DFT results

Formula & Case & Functional & Remark & Elastic constant C$_{44}$ [GPa] & Elastic constant C$_{55}$ [GPa] & Elastic constant C$_{66}$ [GPa] \\
\hline
polar orthorhombic (Pca21) Hf0.5Zr0.5O2 with V on 6.25% of the cation sites and N on 3.12% of the anion sites & stress-free, one quasi-random Hf15Zr15V2O62N2 cell, single domain, axis 1 the long one and 3 along the polarization as counted from fluorite & r2SCAN+rVV10 & not checked against measurements & 86 & 78 & 119 \\
vacancy-compensated Sr-doped Pca2₁ ZrO$_{2}$, Sr on 3.12% of cation sites and vacancies on 1.56% of O sites & coherently strained (111) film, +3% biaxial, disorder represented by one Zr$_{31}$SrO$_{63}$ quasirandom cell, single ferroelectric domain, 1-axis long, 3-axis parallel to the fluorite-referenced polarization & r2SCAN & not checked against measurements; the polar phase is strongly distorted & 53 & 8 & 55 \\